Simulation summary

According to r2SCAN+rVV10, NaMnPaSe4 in Imma has a CBM effective mass of 13.00 mₑ.
At the r2SCAN+rVV10 level, C6H20CuN10 in P-1 shows a CBM effective mass of 21.00 mₑ.
According to r2SCAN+rVV10, Au₂NaRbSe₂ in Amm2 has a CBM effective mass of 0.40 mₑ.
At the r2SCAN+rVV10 level, UCaK₂Se₄ in P2/m shows a CBM effective mass of 3.50 mₑ.
According to r²SCAN, CaAl2O(BO3)2 in R-3c has a CBM effective mass of 0.55 mₑ.
According to r2SCAN+U, U₂RaNa₂O₇ in I4/mmm has a CBM effective mass of 4.70 mₑ.
At the r2SCAN+rVV10 level, CsCu2I3 in Cmcm shows a CBM effective mass of 0.33 mₑ.
At the r2SCAN+rVV10 level, C₈H₅FeNO₂ in P2₁2₁2₁ shows a CBM effective mass of 6.70 mₑ.
At the r2SCAN+rVV10 level, SnNa₄Se₄ in P4̄2₁c shows a CBM effective mass of 0.31 mₑ.
According to r2SCAN+rVV10, GaZnKBr₄ in P2₁/m has a CBM effective mass of 0.79 mₑ.
According to r2SCAN+rVV10, MgHoRbBr₆ in P3̄1c has a CBM effective mass of 2.30 mₑ.
At the r2SCAN+rVV10 level, C₁₂H₂₁NO₃S in P2₁ shows a CBM effective mass of 8.40 mₑ.